First-principles data

Zn impurity at the Σ9 (114)[1-10] symmetric tilt grain boundary in body-centered cubic Mo, one solute atom per 0.84 nm² by r2SCAN meta-GGA (remark: this method missed its lab check) => segregation energy at the most stable site, relative to a substitutional site in bulk Mo (negative = favorable segregation) -0.73 eV
Si segregated to the coincidence interface between Mo(110) and TiN(001), substituting for Mo 3.2 Å from the interface plane, one solute atom per 0.84 nm², matched at 12:10 surface cells, rotated by 26.2°, TiN strained by -1.9% and -4.1% by r2SCAN meta-GGA (remark: not checked against measurements; an idealized interface, with no sites tried inside the TiN) => segregation energy from substitutional solution in bulk molybdenum (negative when the solute is bound) -0.38 eV